Computed values

| Formula | Case | Theory | Remark | Result |
|---|---|---|---|---|
| the gas-phase abstraction MoO2(acac)2 + H → MoO2(CH3C(O)CHC(CH2)O)(acac) + H2 | acac: acetylacetonate | PBE0-D3(BJ)//ωB97X-D3(BJ) | the same calculation in ωB97M-V missed its lab check on activation energies | enthalpy of activation at 298 K (doublet pathway, from separated reactants) 13.9 kJ/mol |
| gas-phase formation of SiHCl$_2$OCH(CH$_3$)$_2$ and HCl from SiHCl$_3$ and CH$_3$CH(CH$_3$)OH by protonolysis | - | ωB97M-V//ωB97X-D3(BJ) | this method missed its lab check on activation energies | H(TS) − H(separated reactants) at 298 K on the singlet (S = 0) surface 36.7 kJ/mol |
| gas-phase reaction SiMe3(NMe2) + HF → SiMe3F + HNMe2 | - | r2SCAN-D4//PBE0-D3(BJ) | not checked against measurements; the barrier from the reactants' complex may be much higher | one-step barrier height in enthalpy at 298 K with respect to the free reactants 1.9 kJ/mol |
| gas-phase reaction Rh(hfac)(cod) + H2 → RhH(cod) + Hhfac | cod: 1,5-cyclooctadiene, hfac: hexafluoroacetylacetonato | ωB97M(2)//PBE0-D3(BJ) | not checked against measurements; the saddle lies below the separated products; oxidative addition wasn't searched | one-step barrier height in enthalpy at 298 K with respect to the free reactants 116.1 kJ/mol |
| gas-phase reaction W((CH3)3CN)2(N(CH3)2)2 → W((CH3)3CN)2(CH3NCH2) + HN(CH3)2 | - | RPBE//PBE0-D3(BJ) | the same calculation in ωB97M-V missed its lab check on main-group barriers; the saddle lies below the separated products | activation enthalpy of an individual reaction step at 298 K 174.4 kJ/mol |
| exchange reaction SiCl$_4$(g) + Zn(C$_2$H$_5$)$_2$(g) → SiCl$_3$CH$_2$CH$_3$(g) + Zn(C$_2$H$_5$)Cl(g) | - | PBE0-D3(BJ)//ωB97X-D3(BJ) | not checked against measurements | H(TS) − H(separated reactants) at 298 K on the singlet (S = 0) surface 82.3 kJ/mol |
| gas-phase reaction cyclo[C(CH2CH3)CH2CH2CH2CH2CH] → cyclo[C(CH2CH3)CHCH2CH2CHCH] + H2 | - | ωB97M-V//PBE0-D3(BJ) | this method missed its lab check on main-group barriers | activation enthalpy of an individual reaction step at 298 K 263.3 kJ/mol |
| gas-phase reaction Hf(NiPr2)(OMe)3 → Hf(NHiPr)(OMe)3 + propene | - | ωB97M-V//PBE0-D3(BJ) | not checked against measurements | single-step barrier height in enthalpy at 298 K 281.1 kJ/mol; one-step activation free energy at 298 K and 1 bar 281 kJ/mol; one-step activation free energy at 500 K and 1 bar 282 kJ/mol; one-step activation free energy at 700 K and 1 bar 282 kJ/mol |
| gas-phase protolysis Ir(MeCp)(chd) + CH3OH → Ir(CH3O)(chd) + MeCpH | MeCpH: 1-methylcyclopentadiene, chd: 1,3-cyclohexadiene | PBE0-D3(BJ)//ωB97X-D3(BJ) | the same calculation in ωB97M-V missed its lab check on activation energies; the saddle lies below the separated products | H(TS) − H(separated reactants) at 298 K on the singlet (S = 0) surface 130.3 kJ/mol |
| the gas-phase reaction Mo(cyclo[CH2CHCHCHCHCHCH])(CO)2 + B(OH)(OSiH3)2 → MoH(cyclo[CH2CHCHCHCHCHCH])(OB(OSiH3)2)(CO)2 | second reactant: a molecular model of boron's hydroxyl; surface modeled: silica | PW6B95-D3(BJ)//ωB97X-D3(BJ) | not checked against measurements | H(TS) − H(separated reactants) at 298 K on the singlet (S = 0) surface 7.3 kJ/mol |
| the gas-phase reaction Ir(EtCp)(cod) + H2O → Ir(OH)(cod) + EtCpH | cod: 1,5-cyclooctadiene | ωB97M-V//PBE0-D3(BJ) | not checked against measurements; the saddle lies below the separated products; the barrier from the reactants' complex may be much higher | one-step barrier height in enthalpy at 298 K with respect to the free reactants 131.4 kJ/mol; ΔG‡ (298 K, 1 bar), one step, relative to separated reactants 178 kJ/mol; ΔG‡ (500 K, 1 bar), one step, relative to separated reactants 210 kJ/mol; ΔG‡ (700 K, 1 bar), one step, relative to separated reactants 242 kJ/mol |
| conversion of CuCl(g) and SiH$_3$(g) into Cu(g) and SiH$_3$Cl(g) via abstraction | - | PBE0-D3(BJ)//ωB97X-D3(BJ) | the same calculation in ωB97M-V missed its lab check on activation energies | enthalpy of activation at 298 K (doublet pathway, from separated reactants) -76.5 kJ/mol |
| gas-phase reaction Ti(OMe)4 + HF → TiF(OMe)3 + MeOH | - | ωB97M(2)//PBE0-D3(BJ) | not checked against measurements; the reactants first form a complex; the barrier from the reactants' complex may be much higher | one-step barrier height in enthalpy at 298 K with respect to the free reactants -28.8 kJ/mol |
| gas-phase reaction SnCl3(NEt2) → SnCl3(NHEt) + C2H4 | - | r2SCAN-D4//PBE0-D3(BJ) | not checked against measurements | single-step barrier height in enthalpy at 298 K 236.4 kJ/mol |
| the gas-phase ligand exchange TiBr4 + SiH3N(CH3)2 → Ti(N(CH3)2)Br3 + SiH3Br | - | PBE0-D3(BJ)//ωB97X-D3(BJ) | not checked against measurements | H(TS) − H(separated reactants) at 298 K on the singlet (S = 0) surface 33.8 kJ/mol |
| gas-phase reaction Te(OMe)2 → TeH(OMe) + HCHO | - | ωB97M-V//PBE0-D3(BJ) | not checked against measurements | single-step barrier height in enthalpy at 298 K 194.2 kJ/mol; one-step activation free energy at 298 K and 1 bar 197 kJ/mol; one-step activation free energy at 500 K and 1 bar 198 kJ/mol; one-step activation free energy at 700 K and 1 bar 198 kJ/mol |
| gas-phase reaction Ge(OtBu)4 + H2S → Ge(OtBu)3(SH) + tBuOH | - | ωB97M(2)//PBE0-D3(BJ) | not checked against measurements; the barrier from the reactants' complex may be much higher | one-step barrier height in enthalpy at 298 K with respect to the free reactants 109.7 kJ/mol |
| the gas-phase abstraction Zn(C2H5)2 + CH3 → Zn(CH3CH)(C2H5) + CH4 | - | CCSD(T)//ωB97X-D3(BJ) | the same calculation in ωB97M-V missed its lab check on activation energies; its basis overbinds saddles with such heavy atoms, so the barrier is probably too low | enthalpy of activation at 298 K (doublet pathway, from separated reactants) 42.1 kJ/mol |
| gas-phase reaction W(NEtMe)6 → WH(NEtMe)5 + MeN=CHMe | - | r2SCAN-D4//PBE0-D3(BJ) | not checked against measurements | single-step barrier height in enthalpy at 298 K 224.9 kJ/mol |
| gas-phase reaction Te(NEt2)2 → Te(NHEt)(NEt2) + C2H4 | - | PBE0-D3(BJ) | not checked against measurements | single-step barrier height in enthalpy at 298 K 247.7 kJ/mol; S$_{TS}$ − S$_{reactants}$ at 298 K and 1 bar, single step -5 J/(mol K) |
| the gas-phase silylation Al(CH3)3 + SiH4 → Al(SiH3)(CH3)2 + CH4 | - | r2SCAN-D4//ωB97X-D3(BJ) | not checked against measurements | H(TS) − H(separated reactants) at 298 K on the singlet (S = 0) surface 100.8 kJ/mol |
| exchange reaction AlH(CH$_3$)$_2$(g) + SiH$_2$Cl$_2$(g) → Al(CH$_3$)$_2$Cl(g) + SiH$_3$Cl(g) | - | CCSD(T)//ωB97X-D3(BJ) | not checked against measurements | H(TS) − H(separated reactants) at 298 K on the singlet (S = 0) surface -3.9 kJ/mol |
| gas-phase reaction InH2(iBu) → InH + isobutane | - | PBE0-D3(BJ) | not checked against measurements | single-step barrier height in enthalpy at 298 K 202.8 kJ/mol; S$_{TS}$ − S$_{reactants}$ at 298 K and 1 bar, single step -2 J/(mol K) |
| the gas-phase silylation SiHCl3 + SiHCl3 → Si2Cl6 + H2 | - | r2SCAN-D4//ωB97X-D3(BJ) | not checked against measurements | H(TS) − H(separated reactants) at 298 K on the singlet (S = 0) surface 267.7 kJ/mol |